Crystal	Symmetry	Case	Method	Remark	Result
MgUSr₂O₆	Fm3̄m, cubic	-	PBEsol+U	-	m<sub>h</sub>* (harmonic average over directions) 3.278 mₑ; G<sub>VRH</sub> 57.17 GPa; E<sub>Hill</sub> 148.1 GPa; c<sub>11</sub> 202.2 GPa; c<sub>12</sub> 79.20 GPa
orthorhombic PbGe<sub>3</sub>Se<sub>2</sub>Te<sub>2</sub>	Fmm2, no. 42	keeping the Sn<sub>3</sub>PbSe<sub>2</sub>Te<sub>2</sub> lattice	PBEsol	-	m<sub>h</sub>* (harmonic average over directions) 0.156 mₑ
Ba5N2SeS	Cm	-	HLE17	doubtful	m<sub>h</sub>* (harmonic average over directions) 2.318 mₑ
monoclinic CCl<sub>3</sub>F<sub>3</sub>Si	C2/m, no. 12	3 GPa	LDA	-	m<sub>h</sub>* (harmonic average over directions) 2.023 mₑ
triclinic YBrClI	P-1, no. 2	under uniaxial strain of +1% in the [010] direction, other dimensions fixed	r²SCAN+D3(BJ)	-	m<sub>h</sub>* (harmonic average over directions) 3.761 mₑ; strain energy per atom 0.677 meV/atom; uniaxial stress σ (positive in tension) 0.709 GPa
rhombohedral ordered GaSe<sub>0.5</sub>S<sub>0.5</sub>	R3m, no. 160	biaxial ε<sub>∥</sub> = +2%, (0001) plane	LDA	-	m<sub>h</sub>* (harmonic average over directions) 0.208 mₑ; strain energy per atom 6.513 meV/atom; mean biaxial stress (tension positive) 2.424 GPa
InYAl2N4	P3m1	-	LDA (VWN)	-	m<sub>h</sub>* (harmonic average over directions) 0.479 mₑ
Br	Cmce	-	LDA	doubtful	m<sub>h</sub>* (harmonic average over directions) 1.492 mₑ
monoclinic NS<sub>3</sub>F	Pc, no. 7	-	HSE06+D3	doubtful	m<sub>h</sub>* (harmonic average over directions) 2.791 mₑ
Mg2Cd8S6TeSe3	Pm	at 2 GPa	PBEsol	-	m<sub>h</sub>* (harmonic average over directions) 0.434 mₑ
tetragonal Pb<sub>4</sub>Zr<sub>3</sub>O<sub>10</sub> (lead zirconium oxide)	I4/mmm, no. 139	-	PBEsol	-	m<sub>h</sub>* (harmonic average over directions) 0.581 mₑ; median optical transition energy 5.546 eV
trigonal Sn<sub>3</sub>Zr<sub>2</sub>SSe<sub>9</sub>	P3m1, no. 156	-	r²SCAN+D3(BJ)	-	m<sub>h</sub>* (harmonic average over directions) 0.310 mₑ
orthorhombic Ag<sub>2</sub>HgSiSe<sub>4</sub>	Pmn2<sub>1</sub>, no. 31	-	r2SCAN	-	m<sub>h</sub>* (harmonic average over directions) 0.708 mₑ; median optical transition energy 4.338 eV
monoclinic C<sub>4</sub>H<sub>9</sub>N<sub>5</sub>	C2/c, no. 15	-1.5% biaxial strain in (001), no Poisson relaxation	r2SCAN	doubtful	m<sub>h</sub>* (harmonic average over directions) 3.516 mₑ
triclinic C<sub>20</sub>H<sub>46</sub>N<sub>2</sub>O<sub>2</sub>Zn<sub>2</sub>	P-1, no. 2	-	r²SCAN+D3(BJ)	doubtful: the cell isn't fully relaxed	m<sub>h</sub>* (harmonic average over directions) 2.662 mₑ
trigonal Mg<sub>4</sub>SnSiO<sub>8</sub>	P3m1, no. 156	-	optPBE-vdW	-	m<sub>h</sub>* (harmonic average over directions) 3.322 mₑ
triclinic C<sub>20</sub>H<sub>14</sub>N<sub>4</sub>	P-1, no. 2	-	r²SCAN+D3(BJ)	doubtful	m<sub>h</sub>* (harmonic average over directions) 2.355 mₑ
wolframite-type indium vanadate	P2/c, no. 13	biaxial ε<sub>∥</sub> = +2%, (100) plane	PBEsol	-	m<sub>h</sub>* (harmonic average over directions) 1.119 mₑ; strain energy per atom 5.988 meV/atom; mean biaxial stress (tension positive) 4.596 GPa
half-Heusler ZrPdPb	-	-	TASK	-	m<sub>h</sub>* (harmonic average over directions) 0.405 mₑ
ZrGeO4	I41/amd	-	PBEsol	-	m<sub>h</sub>* (harmonic average over directions) 2.196 mₑ; G<sub>VRH</sub> 84.38 GPa; E<sub>Hill</sub> 222.6 GPa; c<sub>11</sub> 354.6 GPa; c<sub>12</sub> 79.59 GPa
rhombohedral BiFeO3	R3c	+1% biaxial strain in the (11-20) plane	HSE06	doubtful	m<sub>h</sub>* (harmonic average over directions) 1.861 mₑ
monoclinic C<sub>6</sub>H<sub>10</sub>F<sub>6</sub>N<sub>2</sub>Si	P2/c, no. 13	4 GPa	LDA	-	m<sub>h</sub>* (harmonic average over directions) 3.188 mₑ
monoclinic ordered GaSe<sub>0.25</sub>S<sub>0.75</sub>	Cm, no. 8	-	LDA	-	m<sub>h</sub>* (harmonic average over directions) 0.309 mₑ
cubic PbSrInSbO<sub>6</sub>	F-43m, no. 216	-	HLE17	doubtful	m<sub>h</sub>* (harmonic average over directions) 1.489 mₑ
hexagonal CaCdPH	P6<sub>3</sub>mc, no. 186	biaxial ε<sub>∥</sub> = +2%, (0001) plane	r2SCAN	doubtful: two programs disagree under PBEsol	m<sub>h</sub>* (harmonic average over directions) 0.871 mₑ
triclinic C<sub>8</sub>H<sub>6</sub>N<sub>2</sub>O<sub>2</sub>Se<sub>4</sub>	P-1, no. 2	keeping the C<sub>8</sub>H<sub>6</sub>N<sub>2</sub>O<sub>2</sub>S<sub>4</sub> lattice	rVV10	-	m<sub>h</sub>* (harmonic average over directions) 0.297 mₑ
tetragonal Rb<sub>2</sub>CdGeSe<sub>4</sub>	I-4, no. 82	-	LDA	-	m<sub>h</sub>* (harmonic average over directions) 0.549 mₑ
monoclinic Ga<sub>2</sub>Al<sub>8</sub>P<sub>4</sub>Sb<sub>5</sub>As	C2, no. 5	biaxial ε<sub>∥</sub> = -1%, (001) plane	r2SCAN	-	m<sub>h</sub>* (harmonic average over directions) 0.235 mₑ; strain energy per atom 1.757 meV/atom; mean biaxial stress (tension positive) -1.129 GPa
ZrP2O6F2	P-3m1	-	r²SCAN+D3(BJ)	doubtful	m<sub>h</sub>* (harmonic average over directions) 2.202 mₑ
C12H12S4	P21/c	-	LDA	-	m<sub>h</sub>* (harmonic average over directions) 0.736 mₑ
monoclinic BaSr<sub>2</sub>ZnTe<sub>4</sub> (barium strontium zinc telluride)	P2/m, no. 10	-	r2SCAN	-	m<sub>h</sub>* (harmonic average over directions) 0.358 mₑ
tetragonal ordered Cs<sub>0.5</sub>K<sub>1.5</sub>S	P-4m2, no. 115	-	r2SCAN	-	m<sub>h</sub>* (harmonic average over directions) 2.294 mₑ; G<sub>VRH</sub> 6.64 GPa; E<sub>Hill</sub> 17.80 GPa; c<sub>11</sub> 28.36 GPa; c<sub>12</sub> 15.64 GPa